Relaxed structures from a DFT study of a vacancy of S next to interstitial H in ZnS (F-43m)

They can include metastable forms, forms that only their symmetry keeps from distorting, and reference structures, such as a clean host or a free molecule. Many lattices were held, and may come from another functional. Learned potentials proposed many of the starting structures, and made any amorphous part.

A supercell with the defect (1 H, 107 S and 108 Zn atoms, charge +1), relaxed in r2SCAN:
216
Lattice="0 16.1704 0 -16.1704 0 0 0 0 16.1704" pbc="T T T"
Zn -2.682 2.747 0.013
Zn -8.079 8.096 0
Zn -2.694 8.083 0.001
Zn -5.372 10.788 0.005
Zn -13.45 13.453 0.017
Zn -8.091 13.469 0
Zn -2.515 13.446 0.183
S -9.433 1.345 1.347
S -4.054 1.372 1.328
S -6.752 4.055 1.339
S -1.347 4.077 1.347
S -14.816 6.741 1.348
S -4.049 6.741 1.347
S -9.433 6.75 1.347
S -12.136 9.442 1.346
S -6.73 9.442 1.349
S -1.347 9.428 1.348
S -14.845 12.13 1.324
S -9.433 12.126 1.348
H -1.345 14.139 1.346
S -12.124 14.822 1.343
S -14.811 1.372 1.367
S -12.114 4.055 1.356
S -4.02 12.128 1.373
S -6.741 14.822 1.351
Zn -0.182 13.447 2.511
Zn -8.093 0 2.699
Zn -10.784 2.682 2.7
Zn -5.428 2.733 2.7
Zn -0.012 2.747 2.682
Zn -13.47 5.402 2.701
Zn -8.105 5.397 2.701
Zn -2.709 5.415 2.71
Zn -10.786 8.096 2.695
Zn -5.407 8.077 2.699
Zn 0 8.083 2.694
Zn -2.713 10.741 2.716
Zn -13.493 10.788 2.691
Zn -8.089 10.776 2.697
Zn -10.776 13.47 2.695
Zn -5.417 13.453 2.679
Zn -13.481 16.13 2.705
Zn -2.998 0.291 2.997
S -14.951 14.786 3.915
S -12.148 1.329 4.032
S -6.736 1.346 4.042
S -14.821 4.045 4.044
S -9.44 4.034 4.044
S -4.046 4.045 4.045
S -12.127 6.743 4.045
S -6.748 6.733 4.048
S -1.347 6.741 4.049
S -14.828 9.436 4.038
S -9.439 9.44 4.045
S -12.146 12.138 4.03
S -6.74 12.125 4.047
S -1.371 12.13 4.019
S -9.435 14.822 4.042
S -1.329 1.372 4.053
S -4.056 9.412 4.057
S -4.063 14.795 4.064
Zn -13.546 13.487 5.32
Zn -5.427 -0.001 5.427
Zn -13.476 2.686 5.39
Zn -8.094 2.693 5.397
Zn -2.7 2.734 5.427
Zn -16.165 5.402 5.395
Zn -10.783 5.389 5.393
Zn -5.403 5.395 5.403
Zn -13.476 8.093 5.389
Zn -8.096 8.089 5.395
Zn -2.698 8.077 5.408
Zn -10.796 10.792 5.385
Zn -5.398 10.77 5.398
Zn -0.005 10.79 5.371
Zn -8.097 13.469 5.39
Zn -2.678 13.452 5.418
Zn -16.163 16.132 5.383
Zn -10.794 16.161 5.389
S -14.833 1.329 6.717
S -9.441 1.337 6.735
S -4.043 1.347 6.735
S -12.132 4.035 6.733
S -6.742 4.036 6.741
S -14.82 6.743 6.738
S -9.436 6.735 6.739
S -4.048 6.734 6.748
S -12.131 9.438 6.734
S -6.745 9.433 6.744
S -1.348 9.443 6.729
S -14.836 12.138 6.72
S -9.441 12.13 6.735
S -4.048 12.124 6.74
S -12.17 14.809 6.696
S -6.75 14.812 6.75
S -1.351 14.823 6.741
S -1.339 4.055 6.751
Zn -8.097 -0.001 8.097
Zn -2.7 0.001 8.093
Zn -16.165 2.682 8.081
Zn -10.782 2.692 8.084
Zn -5.398 2.692 8.094
Zn -13.473 5.389 8.082
Zn -8.089 5.39 8.089
Zn -2.701 5.397 8.105
Zn -10.782 8.089 8.083
Zn -5.396 8.089 8.095
Zn 0 8.096 8.079
Zn -13.48 10.792 8.069
Zn -8.091 10.787 8.09
Zn -2.697 10.775 8.089
Zn -10.802 13.482 8.063
Zn -5.391 13.469 8.097
Zn 0 13.47 8.09
Zn -13.477 16.161 8.072
S -12.13 1.337 9.424
S -6.735 1.337 9.441
S -1.347 1.345 9.433
S -14.821 4.034 9.425
S -9.433 4.035 9.432
S -4.044 4.034 9.44
S -12.126 6.735 9.429
S -6.739 6.735 9.436
S -1.347 6.75 9.433
S -14.82 9.439 9.425
S -9.432 9.434 9.432
S -4.045 9.439 9.439
S -12.129 12.13 9.424
S -6.736 12.129 9.441
S -1.347 12.126 9.432
S -14.823 14.823 9.43
S -9.433 14.81 9.432
S -4.042 14.822 9.435
Zn -16.166 0 10.773
Zn -10.768 -0.001 10.768
Zn -13.468 2.692 10.771
Zn -8.084 2.692 10.782
Zn -2.7 2.682 10.784
Zn -16.164 5.397 10.76
Zn -10.776 5.39 10.776
Zn -5.393 5.389 10.783
Zn -13.469 8.089 10.77
Zn -8.083 8.089 10.782
Zn -2.695 8.096 10.787
Zn -16.169 10.775 10.776
Zn -10.775 10.787 10.774
Zn -5.386 10.792 10.796
Zn -13.475 13.469 10.769
Zn -8.064 13.482 10.802
Zn -2.695 13.469 10.775
Zn -5.389 16.16 10.793
S -14.823 1.346 12.129
S -9.425 1.337 12.13
S -4.032 1.329 12.147
S -12.123 4.036 12.123
S -6.733 4.035 12.132
S -1.356 4.055 12.113
S -14.817 6.734 12.117
S -9.429 6.735 12.126
S -4.045 6.743 12.127
S -12.12 9.433 12.12
S -6.734 9.438 12.131
S -1.346 9.443 12.136
S -14.817 12.124 12.125
S -9.425 12.13 12.129
S -4.029 12.138 12.145
S -12.115 14.812 12.115
S -1.344 14.822 12.124
S -6.697 14.809 12.169
Zn -16.166 2.734 13.437
Zn -0.017 13.452 13.449
Zn -13.439 16.168 13.439
Zn -10.772 2.692 13.468
Zn -5.39 2.685 13.476
Zn -13.463 5.395 13.463
Zn -8.082 5.389 13.473
Zn -2.701 5.402 13.47
Zn -16.167 8.077 13.458
Zn -10.77 8.089 13.47
Zn -5.389 8.093 13.476
Zn -13.467 10.77 13.467
Zn -8.07 10.792 13.48
Zn -2.69 10.789 13.495
Zn -10.77 13.469 13.475
Zn -5.322 13.485 13.544
Zn -2.705 16.13 13.482
Zn -8.072 16.161 13.477
S -12.13 1.346 14.822
S -6.717 1.329 14.833
S -1.368 1.373 14.81
S -14.82 4.045 14.82
S -9.425 4.034 14.821
S -4.044 4.045 14.821
S -12.117 6.733 14.817
S -6.738 6.743 14.82
S -1.348 6.741 14.816
S -14.808 9.412 14.809
S -9.426 9.439 14.82
S -4.037 9.436 14.828
S -12.126 12.125 14.818
S -6.72 12.137 14.836
S -1.324 12.13 14.847
S -14.804 14.796 14.803
S -9.43 14.822 14.823
S -3.917 14.785 14.949
Zn -15.869 0.296 15.867
Zn -10.773 0 16.166
Zn -13.438 2.733 16.166
Zn -8.081 2.681 16.165
Zn -16.156 5.415 16.156
Zn -10.76 5.397 16.164
Zn -5.395 5.402 16.165
Zn -13.458 8.077 16.167
Zn -16.15 10.741 16.151
Zn -10.777 10.775 16.168
Zn -5.383 16.131 16.162
